Computed values

HSEsol run on CaCu2O3 (space group Pmmn, no. 59), Nb_Ca defect, 1 in 8 finished: density of states within about 0.4 eV of the Fermi level = 0.176 states/eV per atom
DFT-HSE06 run on V3Mo3Sb2 (space group R32, no. 155) finished: theoretical band gap = 0.00 eV
PET-OMat-S (machine-learned potential) run on niobium digermanide (space group P3212, no. 153), vanadium atom occupying a Nb lattice site, 1 in 9 finished: substitution energy = 0.69 eV
DFT-r2SCAN run on CrB-type YGe (space group Cmcm), (110) surface, 11.8 Å film finished: surface energy = 1.63 J/m2
DFT-r2SCAN run on Sr2Bi2O5 (space group Pnma, no. 62) finished: formation energy = -2.13 eV/atom
PET-MAD-S 1.6 (machine-learned potential) run on TiTaMo2 (space group P4mm, no. 99), Ti_Mo^{×} defect (8-fold site), 32-atom cell, from the pure elements finished: formation energy = 0.03 eV
DFT-PBEsol run on LaGdCd6 (space group P-6m2, no. 187) finished: volume = 23.9 Å³/atom
DFT-PBEsol run on ZrTaIr2 (space group P4/mmm, no. 123) finished: bulk modulus = 236 GPa
SG4 run on CdHg2Zn2Se5 (space group Imm2, no. 44), (100)-oriented surface, 8.3 Å film finished: theoretical band gap = 0.91 eV
DFT (LDA) run on BaTaSe3 (space group P63/mmc, no. 194), Sr_Ba defect, 1 in 6 (remark: doubtful: it includes the strain energy of another functional's geometry) finished: substitution energy = 0.69 eV
DFT-r2SCAN run on CaTl2PbBr6 (space group R3, no. 146) finished: mean electron effective mass = 1.07 m_e
DFT-r2SCAN run on NiAuSnBi (space group P3m1) finished: volume = 21.0 Å³/atom
rev-vdW-DF2 run on TiNiAl5 (space group Cm, no. 8) finished: density of states within about 0.4 eV of the Fermi level = 0.533 states/eV per atom
PET-MAD-S 1.6 (machine-learned potential) run on MgScS2 (space group R-3m, no. 166), (11-20)-oriented surface, 10.8 Å film finished: surface energy = 1.11 J/m2
DFT-r2SCAN run on GaAlSb2 (space group C222, no. 21) finished: lattice constant a = 6.156 Å, lattice constant b = 18.47 Å, lattice constant c = 6.157 Å
DFT-r2SCAN run on Ca2TiPt3Si4 (space group P-4m2, no. 115), V_Ca^{×} defect, 30-atom cell finished: mean outward shift of the defect site's first shell of neighbours = -0.018 Å, largest shift of a host atom = 0.105 Å